First-principles data

According to PBEsol, the Σ5 (310)[001] symmetric tilt coincidence-site-lattice boundary in CsCl-type RhAl with Ti occupying the Al site (one impurity atom per 0.84 nm²) (remark: not checked against measurements) has a min E_seg vs. substitutional solute in bulk RhAl (E_seg < 0: segregation favored) of -0.34 eV.